Compound & Symmetry & Functional & Computed band gap [eV] \\
\hline
trigonal ordered Ga$_{0.5}$Al$_{0.5}$AsO$_{4}$ & P-31m & r²SCAN+rVV10 & 2.70 \\